{"compound": "Cs2Zn2STe2", "space_group": "C2/m", "system": "(110) surface, 8.2 Å film", "method": "r²SCAN", "ionization potential [eV]": 3.98}
{"compound": "Sr3MgHf2Zr2Sb8", "space_group": "C2/m", "method": "HSE", "remark": "doubtful", "density of states within about 0.4 eV of the Fermi level [states/eV per atom]": 0.155}
{"compound": "Co7Ga3", "space_group": "C2/m", "system": "(010)-oriented surface, 6.0 Å film", "method": "r²SCAN", "surface energy [J/m2]": 1.91}
{"compound": "In3Ga3AsSb5", "space_group": "P3m1", "system": "neutral In monovacancy (site 1 of 3), 36-atom cell", "method": "GGA-PBEsol", "remark": "doubtful: the moment doesn't fit the electron count, so bands are partly filled on this k-mesh", "calculated gap between filled and empty levels [eV]": 0.000}
{"compound": "BaCaMg4Bi4", "space_group": "Cmmm", "method": "PET-OMAD-S (machine-learned potential)", "remark": "doubtful: the cell and its end members may not have kept one structure", "energy of mixing from BaMg2Bi2 and CaMg2Bi2 in the I4/mmm structure [meV/atom]": 4.177}
{"compound": "ZnCd2Hg4STe6", "space_group": "Cm", "method": "Stillinger-Weber (force field)", "volume [Å³/atom]": 31.6}
{"compound": "WMoSiGe3", "space_group": "Cm", "system": "neutral Ge vacancy (next to 3 Ge, 3 Mo, 2 Si and 2 W), 36-atom cell", "method": "GGA-PBEsol", "density of states within about 0.4 eV of the Fermi level [states/eV per atom]": 0.346}
{"compound": "GdFe2B2", "space_group": "I4/mmm", "system": "(101) surface, 10.0 Å film", "method": "GGA-PBEsol", "magnetic moment [μB/atom]": 1.56}